compound; space group; case; method; remark; result
ZrNi4Zn; F-43m; r2SCAN structure; PBEsol + Boltzmann transport with a constant mean free path; the same calculation in r2SCAN missed its lab check; "Hall carrier concentration nH at 295 K (from the magnitude of the mean RH) 2.00 ×10²² cm⁻³; carrier Hall mobility normalised to a mean free path of 1 nm at 295 K 1.84 cm² V⁻¹ s⁻¹"
Hf2CuSi4; Cmcm; r2SCAN structure, axes c < a < b; r2SCAN + SOC + Boltzmann transport with a constant mean free path; "the same calculation in r2SCAN missed its lab check; so anisotropic that a polycrystal's value can lie far from the mean"; "Hall carrier concentration nH at 295 K (from the magnitude of the mean RH) 1.08 ×10²² cm⁻³; carrier Hall mobility normalised to a mean free path of 1 nm at 295 K 2.41 cm² V⁻¹ s⁻¹"
pyrite-type gold diantimonide; -; at the r2SCAN equilibrium geometry; HSE06 + Boltzmann transport with a constant mean free path; the same calculation in r2SCAN missed its lab check; "Hall carrier concentration nH at 295 K (from the magnitude of the mean RH) 6.04 ×10²² cm⁻³; carrier Hall mobility normalised to a mean free path of 1 nm at 295 K 0.620 cm² V⁻¹ s⁻¹"
Nb3Te4; P63/m, No. 176; at the r2SCAN equilibrium geometry; HSE06 + Boltzmann transport with a constant mean free path; "the same calculation in r2SCAN missed its lab check; without dispersion, so weakly bound layers or chains may lie too far apart; so anisotropic that a polycrystal's value can lie far from the mean; numerically unsure, as it hardly conducts in one direction"; Hall carrier concentration nH at 295 K (from the magnitude of the mean RH) 0.0876 ×10²² cm⁻³